## tetragonal strontium silicide Sr$_{3}$Si$_{4}$ (P4$_{2}$/mnm)
r2SCAN results
electron effective mass: 0.74 m_0

## triclinic C$_{8}$H$_{10}$Br$_{2}$N$_{6}$Zn (P-1)
r2SCAN+rVV10 results
electron effective mass: 5.40 m_0

## FrOH·H2O (Cmc21)
r2SCAN results
electron effective mass: 0.36 m_0

## Ra2MgNpO6 (Fm-3m)
r2SCAN results
electron effective mass: 29.00 m_0

## monoclinic C$_{14}$H$_{18}$Cl$_{2}$N$_{2}$PdS$_{2}$ (P2$_{1}$/c)
r2SCAN+rVV10 results
electron effective mass: 12.00 m_0

## NaLi2SbBr6 (R3)
r2SCAN+rVV10 results
electron effective mass: 1.50 m_0

## Cs2CuP (Cmcm)
r2SCAN+rVV10 results
electron effective mass: 0.40 m_0

## AcHgIO6 (P312)
r2SCAN results
electron effective mass: 0.45 m_0